Calculated properties

Formula  Space group  System  Theory  Remark  Trap level Et − Ev (+1/0) [eV]  Trap depth Ec − Et (+1/0) [eV]
MgAg2GeO4  I-4  Al at the Mg position  HSE06  further charges may be stable  1.93  0.05
GaBa2GeN  P21/m  Si at the Ga position  HSE06  -  0.38  0.00